Q: What does OFR2 give for In1 La2 Sc1 Se6 (No. 6) (remark: doubtful: it includes the strain energy of another functional's geometry)?
A: The energy of mixing ΔE_mix (reference states: ScLaSe3 and InLaSe3, both in space group P21/m) is 22.5 meV per atom.